Relaxed structures from a DFT study of SiH4 adsorbed on Ni/Si-terminated NiSi(111) precovered with 8.6 CO per nm²

They can include metastable forms and reference structures, such as a clean host or a free molecule. Learned potentials proposed many of the starting structures, and made any amorphous part.

A slab (C10H4Ni42O10Si49), relaxed in rev-vdW-DF2 with the first 51 atoms held:
115
Lattice="12.2077 0 0 -3.6401 9.4845 0 0 0 27.5" pbc="T T F"
Si 10.925 0.632 6
Si 5.643 3.794 6
Si 0.36 6.955 6
Ni 10.224 2.833 6.214
Ni 4.942 5.995 6.214
Ni -0.341 9.156 6.214
Si 5.426 0.475 6.349
Si 0.144 3.637 6.349
Si 7.069 6.798 6.349
Si 1.746 1.488 6.425
Si 8.671 4.65 6.425
Si 3.389 7.811 6.425
Ni 3.874 2.291 6.56
Ni -1.409 5.453 6.56
Ni 5.516 8.614 6.56
Si 8.455 1.331 6.774
Si 3.172 4.492 6.774
Si -2.11 7.654 6.774
Ni 6.365 2.25 7.511
Ni 1.083 5.412 7.511
Ni 8.008 8.573 7.511
Ni -0.119 1.743 7.78
Ni 6.806 4.905 7.78
Ni 1.523 8.066 7.78
Si 9.998 2.662 8.517
Si 4.716 5.824 8.517
Si -0.567 8.985 8.517
Ni 2.372 1.702 8.731
Ni 9.297 4.863 8.731
Ni 4.015 8.025 8.731
Si 6.102 0.357 8.942
Si 4.499 2.505 8.866
Si 0.82 3.518 8.942
Si -0.783 5.667 8.866
Si 7.745 6.68 8.942
Si 6.142 8.828 8.866
Ni 8.229 1.16 9.077
Ni 2.947 4.321 9.077
Ni -2.336 7.483 9.077
Si 0.603 0.2 9.291
Si 7.528 3.361 9.291
Si 2.246 6.522 9.291
Ni 10.721 1.119 10.028
Ni 5.438 4.28 10.028
Ni 0.156 7.441 10.028
Ni 4.236 0.612 10.296
Ni -1.046 3.773 10.296
Ni 5.879 6.934 10.296
Si 2.147 1.531 11.033
Si 9.072 4.692 11.033
Si 3.789 7.854 11.033
Ni 8.357 6.858 11.208
Ni 6.683 0.579 11.283
Ni 1.386 3.74 11.301
Si 8.839 1.384 11.351
Si 5.198 2.417 11.431
Si 3.561 4.553 11.376
Si -1.704 7.678 11.401
Si 6.86 8.704 11.433
Ni 2.04 6.329 11.461
Ni 7.305 3.207 11.634
Si -0.072 5.544 11.566
Ni -3.248 9.474 11.624
Si -0.296 2.234 11.873
Si 6.5 5.419 11.891
Si 1.311 8.511 11.879
Ni 9.748 3.11 12.6
Ni 4.966 8.92 12.636
Ni -0.792 9.463 12.582
Ni 3.314 2.639 12.651
Ni -1.995 5.783 12.832
Ni 4.294 6.292 12.767
Si 8.159 6.613 13.518
Si 6.461 0.338 13.608
Si 2.196 6.594 13.713
Ni 5.879 2.594 13.815
Si 1.14 3.643 13.774
Si 0.944 0.448 13.875
Si 9.515 1.153 13.885
Si 7.91 3.829 13.867
Ni 7.418 8.825 13.864
Si 4.194 4.331 13.988
Si -1.098 7.56 13.982
Si 3.885 1.229 14.27
Ni -0.618 2.096 14.252
Ni 6.209 5.427 14.311
Si 5.362 7.57 14.337
Ni 1.035 8.532 14.291
Si -1.543 4.239 14.411
Ni 0.185 5.719 14.465
C 8.049 0.144 14.55
C 2.78 3.241 14.584
C -2.017 8.702 15.288
O 3.08 2.159 15.469
O 4.61 8.584 15.497
C 6.215 2.383 15.552
C 9.113 4.109 15.563
C 7.378 8.608 15.637
C -0.513 2.105 16.046
C 6.219 5.521 16.103
C 1.308 8.588 16.061
C 0.044 5.728 16.249
O -1.982 8.736 16.485
O 6.389 2.203 16.675
O 8.813 4.139 16.714
O 7.409 8.472 16.78
H 3.144 5.091 16.904
O -0.414 2.13 17.187
O 6.188 5.621 17.246
O 1.544 8.627 17.182
O -0.013 5.711 17.397
H 1.877 3.435 18.148
H 4.315 3.425 18.231
Si 3.1 4.28 18.165
H 3.065 5.216 19.322

A slab (C10H4Ni42O10Si49), relaxed in rev-vdW-DF2 with the first 51 atoms held:
115
Lattice="12.2077 0 0 -3.6401 9.4845 0 0 0 27.5" pbc="T T F"
Si 10.925 0.632 6
Si 5.643 3.794 6
Si 0.36 6.955 6
Ni 10.224 2.833 6.214
Ni 4.942 5.995 6.214
Ni -0.341 9.156 6.214
Si 5.426 0.475 6.349
Si 0.144 3.637 6.349
Si 7.069 6.798 6.349
Si 1.746 1.488 6.425
Si 8.671 4.65 6.425
Si 3.389 7.811 6.425
Ni 3.874 2.291 6.56
Ni -1.409 5.453 6.56
Ni 5.516 8.614 6.56
Si 8.455 1.331 6.774
Si 3.172 4.492 6.774
Si -2.11 7.654 6.774
Ni 6.365 2.25 7.511
Ni 1.083 5.412 7.511
Ni 8.008 8.573 7.511
Ni -0.119 1.743 7.78
Ni 6.806 4.905 7.78
Ni 1.523 8.066 7.78
Si 9.998 2.662 8.517
Si 4.716 5.824 8.517
Si -0.567 8.985 8.517
Ni 2.372 1.702 8.731
Ni 9.297 4.863 8.731
Ni 4.015 8.025 8.731
Si 6.102 0.357 8.942
Si 4.499 2.505 8.866
Si 0.82 3.518 8.942
Si -0.783 5.667 8.866
Si 7.745 6.68 8.942
Si 6.142 8.828 8.866
Ni 8.229 1.16 9.077
Ni 2.947 4.321 9.077
Ni -2.336 7.483 9.077
Si 0.603 0.2 9.291
Si 7.528 3.361 9.291
Si 2.246 6.522 9.291
Ni 10.721 1.119 10.028
Ni 5.438 4.28 10.028
Ni 0.156 7.441 10.028
Ni 4.236 0.612 10.296
Ni -1.046 3.773 10.296
Ni 5.879 6.934 10.296
Si 2.147 1.531 11.033
Si 9.072 4.692 11.033
Si 3.789 7.854 11.033
Ni 8.366 6.87 11.205
Ni 6.693 0.589 11.276
Ni 1.393 3.735 11.282
Si 8.851 1.389 11.354
Si 5.218 2.423 11.425
Si 3.568 4.563 11.369
Si -1.698 7.695 11.408
Si 6.865 8.704 11.427
Si -0.13 5.547 11.494
Ni 7.323 3.208 11.632
Ni 1.987 6.314 11.556
Ni -3.246 9.475 11.612
Si -0.32 2.213 11.839
Si 6.547 5.423 11.873
Si 1.314 8.546 11.864
Ni 3.328 2.636 12.626
Ni 9.774 3.117 12.6
Ni 4.983 8.932 12.636
Ni -0.763 9.482 12.579
Ni 4.393 6.311 12.712
Ni -1.997 5.796 12.84
Si 8.187 6.628 13.523
Si 6.514 0.386 13.612
Si 1.202 3.466 13.652
Si 2.451 6.882 13.716
Ni 5.948 2.635 13.827
Si 0.982 0.438 13.853
Si 9.554 1.161 13.881
Si 7.978 3.861 13.869
Si 4.253 4.336 13.925
Ni 7.459 8.838 13.867
Ni 0.429 5.679 13.968
Si -1.032 7.558 13.975
Si 3.943 1.278 14.262
Ni -0.575 2.095 14.254
Ni 6.26 5.428 14.311
Si 5.433 7.58 14.329
Ni 1.073 8.61 14.302
Si -1.467 4.275 14.392
C 8.095 0.159 14.56
C 2.825 3.277 14.558
C -1.96 8.72 15.279
O 3.134 2.209 15.455
O 4.659 8.586 15.489
C 6.239 2.404 15.571
C 9.167 4.09 15.551
C 7.429 8.628 15.643
C 0.948 5.512 15.663
C -0.434 2.141 16.048
C 6.205 5.49 16.105
C 1.226 8.627 16.087
O -1.932 8.826 16.473
O 6.366 2.217 16.7
O 8.863 4.042 16.7
O 1.32 5.357 16.742
O 7.456 8.49 16.785
H -1.46 6.122 16.893
O -0.286 2.209 17.182
O 6.125 5.542 17.248
O 1.407 8.667 17.218
Si -1.715 6.227 18.363
H 9.066 6.593 18.573
H -0.814 7.269 18.927
H -1.418 4.907 18.987

A slab (C10H4Ni42O10Si49), relaxed in rev-vdW-DF2 with the first 51 atoms held:
115
Lattice="12.2077 0 0 -3.6401 9.4845 0 0 0 27.5" pbc="T T F"
Si 10.925 0.632 6
Si 5.643 3.794 6
Si 0.36 6.955 6
Ni 10.224 2.833 6.214
Ni 4.942 5.995 6.214
Ni -0.341 9.156 6.214
Si 5.426 0.475 6.349
Si 0.144 3.637 6.349
Si 7.069 6.798 6.349
Si 1.746 1.488 6.425
Si 8.671 4.65 6.425
Si 3.389 7.811 6.425
Ni 3.874 2.291 6.56
Ni -1.409 5.453 6.56
Ni 5.516 8.614 6.56
Si 8.455 1.331 6.774
Si 3.172 4.492 6.774
Si -2.11 7.654 6.774
Ni 6.365 2.25 7.511
Ni 1.083 5.412 7.511
Ni 8.008 8.573 7.511
Ni -0.119 1.743 7.78
Ni 6.806 4.905 7.78
Ni 1.523 8.066 7.78
Si 9.998 2.662 8.517
Si 4.716 5.824 8.517
Si -0.567 8.985 8.517
Ni 2.372 1.702 8.731
Ni 9.297 4.863 8.731
Ni 4.015 8.025 8.731
Si 6.102 0.357 8.942
Si 4.499 2.505 8.866
Si 0.82 3.518 8.942
Si -0.783 5.667 8.866
Si 7.745 6.68 8.942
Si 6.142 8.828 8.866
Ni 8.229 1.16 9.077
Ni 2.947 4.321 9.077
Ni -2.336 7.483 9.077
Si 0.603 0.2 9.291
Si 7.528 3.361 9.291
Si 2.246 6.522 9.291
Ni 10.721 1.119 10.028
Ni 5.438 4.28 10.028
Ni 0.156 7.441 10.028
Ni 4.236 0.612 10.296
Ni -1.046 3.773 10.296
Ni 5.879 6.934 10.296
Si 2.147 1.531 11.033
Si 9.072 4.692 11.033
Si 3.789 7.854 11.033
Ni 8.357 6.859 11.208
Ni 6.683 0.579 11.283
Ni 1.386 3.74 11.3
Si 8.839 1.384 11.351
Si 5.198 2.417 11.431
Si 3.56 4.553 11.376
Si -1.703 7.677 11.401
Si 6.86 8.704 11.433
Ni 2.04 6.329 11.461
Ni 7.305 3.207 11.634
Si -0.072 5.544 11.566
Ni -3.248 9.474 11.624
Si -0.297 2.234 11.873
Si 6.5 5.419 11.891
Si 1.311 8.511 11.879
Ni 9.749 3.11 12.6
Ni 4.967 8.92 12.636
Ni -0.792 9.463 12.582
Ni 3.314 2.639 12.651
Ni -1.994 5.782 12.832
Ni 4.294 6.292 12.767
Si 8.159 6.612 13.518
Si 6.461 0.337 13.608
Si 2.197 6.594 13.713
Ni 5.879 2.593 13.815
Si 1.14 3.643 13.774
Si 0.944 0.448 13.875
Si 9.515 1.152 13.885
Si 7.91 3.829 13.867
Ni 7.418 8.825 13.863
Si 4.194 4.33 13.987
Si -1.098 7.56 13.983
Si 3.885 1.23 14.27
Ni -0.618 2.095 14.252
Ni 6.209 5.427 14.311
Si 5.362 7.57 14.337
Ni 1.035 8.532 14.291
Si -1.543 4.239 14.412
Ni 0.185 5.718 14.464
C 8.05 0.143 14.551
C 2.78 3.241 14.584
C -2.017 8.703 15.288
O 3.08 2.159 15.469
O 4.61 8.583 15.497
C 6.216 2.383 15.551
C 9.112 4.109 15.563
C 7.38 8.605 15.636
C -0.514 2.102 16.046
C 6.214 5.518 16.104
C 1.306 8.589 16.061
C 0.053 5.725 16.249
O -1.98 8.738 16.485
O 6.391 2.202 16.675
O 8.812 4.141 16.713
O 7.411 8.465 16.779
H 3.145 5.05 16.919
O -0.415 2.126 17.188
O 6.178 5.614 17.246
O 1.542 8.629 17.182
O 0.003 5.705 17.397
H 1.877 3.399 18.17
Si 3.1 4.245 18.183
H 4.315 3.39 18.255
H 3.065 5.187 19.336

A slab (C10H4Ni42O10Si49), relaxed in rev-vdW-DF2 with the first 51 atoms held:
115
Lattice="12.2077 0 0 -3.6401 9.4845 0 0 0 27.5" pbc="T T F"
Si 10.925 0.632 6
Si 5.643 3.794 6
Si 0.36 6.955 6
Ni 10.224 2.833 6.214
Ni 4.942 5.995 6.214
Ni -0.341 9.156 6.214
Si 5.426 0.475 6.349
Si 0.144 3.637 6.349
Si 7.069 6.798 6.349
Si 1.746 1.488 6.425
Si 8.671 4.65 6.425
Si 3.389 7.811 6.425
Ni 3.874 2.291 6.56
Ni -1.409 5.453 6.56
Ni 5.516 8.614 6.56
Si 8.455 1.331 6.774
Si 3.172 4.492 6.774
Si -2.11 7.654 6.774
Ni 6.365 2.25 7.511
Ni 1.083 5.412 7.511
Ni 8.008 8.573 7.511
Ni -0.119 1.743 7.78
Ni 6.806 4.905 7.78
Ni 1.523 8.066 7.78
Si 9.998 2.662 8.517
Si 4.716 5.824 8.517
Si -0.567 8.985 8.517
Ni 2.372 1.702 8.731
Ni 9.297 4.863 8.731
Ni 4.015 8.025 8.731
Si 6.102 0.357 8.942
Si 4.499 2.505 8.866
Si 0.82 3.518 8.942
Si -0.783 5.667 8.866
Si 7.745 6.68 8.942
Si 6.142 8.828 8.866
Ni 8.229 1.16 9.077
Ni 2.947 4.321 9.077
Ni -2.336 7.483 9.077
Si 0.603 0.2 9.291
Si 7.528 3.361 9.291
Si 2.246 6.522 9.291
Ni 10.721 1.119 10.028
Ni 5.438 4.28 10.028
Ni 0.156 7.441 10.028
Ni 4.236 0.612 10.296
Ni -1.046 3.773 10.296
Ni 5.879 6.934 10.296
Si 2.147 1.531 11.033
Si 9.072 4.692 11.033
Si 3.789 7.854 11.033
Ni 8.357 6.858 11.208
Ni 6.683 0.579 11.283
Ni 1.386 3.74 11.3
Si 8.839 1.384 11.351
Si 5.198 2.417 11.431
Si 3.561 4.553 11.376
Si -1.703 7.677 11.401
Si 6.86 8.704 11.433
Ni 2.04 6.329 11.461
Ni 7.305 3.207 11.634
Si -0.072 5.544 11.566
Ni -3.248 9.473 11.624
Si -0.297 2.234 11.873
Si 6.5 5.419 11.891
Si 1.311 8.511 11.879
Ni 9.748 3.11 12.6
Ni 4.967 8.92 12.636
Ni -0.792 9.463 12.582
Ni 3.315 2.638 12.651
Ni -1.994 5.782 12.832
Ni 4.294 6.292 12.767
Si 8.159 6.612 13.519
Si 6.461 0.338 13.608
Si 2.197 6.595 13.713
Ni 5.879 2.593 13.815
Si 1.14 3.642 13.773
Si 0.944 0.447 13.875
Si 9.515 1.152 13.885
Si 7.91 3.829 13.867
Ni 7.418 8.825 13.864
Si 4.194 4.33 13.987
Si -1.097 7.559 13.983
Si 3.885 1.23 14.271
Ni -0.618 2.095 14.252
Ni 6.208 5.427 14.311
Si 5.362 7.57 14.337
Ni 1.035 8.532 14.291
Si -1.543 4.239 14.412
Ni 0.186 5.717 14.463
C 8.05 0.143 14.55
C 2.78 3.241 14.584
C -2.017 8.702 15.288
O 3.079 2.159 15.469
O 4.61 8.583 15.496
C 6.216 2.382 15.551
C 9.112 4.109 15.564
C 7.379 8.605 15.637
C -0.513 2.104 16.046
C 6.213 5.517 16.104
C 1.306 8.588 16.061
C 0.06 5.719 16.248
O -1.981 8.737 16.486
O 6.392 2.201 16.675
O 8.812 4.14 16.714
O 7.41 8.466 16.779
H 3.146 5.021 16.928
O -0.414 2.128 17.187
O 6.176 5.612 17.247
O 1.543 8.627 17.183
O 0.016 5.693 17.396
H 1.887 3.378 18.197
Si 3.11 4.224 18.197
H 4.326 3.369 18.263
H 3.084 5.17 19.345

A slab (C10H4Ni42O10Si49), relaxed in rev-vdW-DF2 with the first 51 atoms held:
115
Lattice="12.2077 0 0 -3.6401 9.4845 0 0 0 27.5" pbc="T T F"
Si 10.925 0.632 6
Si 5.643 3.794 6
Si 0.36 6.955 6
Ni 10.224 2.833 6.214
Ni 4.942 5.995 6.214
Ni -0.341 9.156 6.214
Si 5.426 0.475 6.349
Si 0.144 3.637 6.349
Si 7.069 6.798 6.349
Si 1.746 1.488 6.425
Si 8.671 4.65 6.425
Si 3.389 7.811 6.425
Ni 3.874 2.291 6.56
Ni -1.409 5.453 6.56
Ni 5.516 8.614 6.56
Si 8.455 1.331 6.774
Si 3.172 4.492 6.774
Si -2.11 7.654 6.774
Ni 6.365 2.25 7.511
Ni 1.083 5.412 7.511
Ni 8.008 8.573 7.511
Ni -0.119 1.743 7.78
Ni 6.806 4.905 7.78
Ni 1.523 8.066 7.78
Si 9.998 2.662 8.517
Si 4.716 5.824 8.517
Si -0.567 8.985 8.517
Ni 2.372 1.702 8.731
Ni 9.297 4.863 8.731
Ni 4.015 8.025 8.731
Si 6.102 0.357 8.942
Si 4.499 2.505 8.866
Si 0.82 3.518 8.942
Si -0.783 5.667 8.866
Si 7.745 6.68 8.942
Si 6.142 8.828 8.866
Ni 8.229 1.16 9.077
Ni 2.947 4.321 9.077
Ni -2.336 7.483 9.077
Si 0.603 0.2 9.291
Si 7.528 3.361 9.291
Si 2.246 6.522 9.291
Ni 10.721 1.119 10.028
Ni 5.438 4.28 10.028
Ni 0.156 7.441 10.028
Ni 4.236 0.612 10.296
Ni -1.046 3.773 10.296
Ni 5.879 6.934 10.296
Si 2.147 1.531 11.033
Si 9.072 4.692 11.033
Si 3.789 7.854 11.033
Ni 8.356 6.859 11.205
Ni 6.68 0.578 11.285
Ni 1.388 3.74 11.297
Si 8.838 1.379 11.352
Si 5.192 2.418 11.433
Si 3.562 4.557 11.376
Si -1.704 7.677 11.397
Si 6.858 8.703 11.437
Ni 2.04 6.33 11.462
Ni 7.302 3.204 11.633
Si -0.071 5.544 11.567
Ni -3.25 9.472 11.622
Si -0.295 2.233 11.871
Si 6.502 5.419 11.89
Si 1.31 8.511 11.877
Ni 9.748 3.105 12.593
Ni 4.964 8.919 12.641
Ni -0.794 9.464 12.58
Ni 3.309 2.65 12.659
Ni -1.997 5.781 12.826
Ni 4.294 6.293 12.773
Si 8.163 6.619 13.515
Si 6.459 0.336 13.612
Si 2.2 6.595 13.718
Ni 5.87 2.59 13.815
Si 1.149 3.643 13.773
Si 0.944 0.441 13.874
Si 9.516 1.153 13.89
Si 7.908 3.811 13.866
Ni 7.415 8.826 13.87
Si 4.194 4.336 14.003
Si -1.101 7.557 13.976
Ni -0.609 2.095 14.248
Si 3.876 1.227 14.266
Ni 6.222 5.426 14.305
Si 5.356 7.569 14.347
Ni 1.028 8.528 14.288
Si -1.544 4.236 14.399
Ni 0.184 5.716 14.451
C 8.048 0.146 14.555
C 2.78 3.247 14.609
C -2.025 8.69 15.285
O 3.077 2.148 15.473
O 4.605 8.588 15.503
C 6.169 2.39 15.56
C 9.125 4.059 15.562
C 7.368 8.621 15.645
C -0.432 2.124 16.037
C 6.3 5.495 16.091
C 1.256 8.612 16.061
C 0.002 5.68 16.231
O -1.994 8.714 16.483
O 6.313 2.223 16.69
O 8.847 4.023 16.717
O 7.394 8.495 16.789
H 3.152 5.941 16.873
O -0.253 2.174 17.168
O 6.357 5.555 17.236
O 1.457 8.683 17.188
O -0.111 5.602 17.372
Si 3.362 6.003 18.36
H 4.295 7.122 18.659
H 3.939 4.704 18.802
H 2.051 6.234 19.02
